Computed values

Within phonons at Γ and the response to a field (r2SCAN), Bi3LaNa6 [R-3m] (temperature: 900, bands: hse06, carriers: electrons, doping: 19) is found to have a total (electronic + ionic) dielectric constant passed to AMSET of 26.8 and an effective POP energy of 15 meV.
Within anisotropic Eliashberg theory in r2SCAN, CdYLa6 [R32] (spin-orbit: if heavy) is found to have an anisotropic Eliashberg Tc (r2SCAN, with any spin-orbit correction) of 9.1 K.
Within r²SCAN, PtIrBa4 [R-3m] is found to have a mean atomic volume of 45.0 A^3/atom.
TiZn4 [I4/m] (no spin) was studied in r²SCAN, where its computed band-gap energy equals 0.00 eV.